Calculated properties

reduced-density amorphous InGaZnO₄ (ρ = 4.75 g cm⁻³), O atom (neighbours Zn at 2.00 Å (which has 4 O), In at 2.03 Å (6 O), In at 2.09 Å (5 O); 3.78 Å from the defect) at an O vacancy (charge 0; the missing O was bonded to 3 In; nearest metals In at 1.9 Å, In at 2.1 Å, In at 2.4 Å, Ga at 3.3 Å and Ga at 3.6 Å) | LAK with a full core hole on r²SCAN geometries (remark: such values missed their lab check; a learned potential made the glass) | O K-edge NEXAFS onset shift referenced to the same atom without the defect: -0.52 eV | E_centroid(with defect) − E_centroid(without defect) for the same atom's O K-edge absorption: 0.38 eV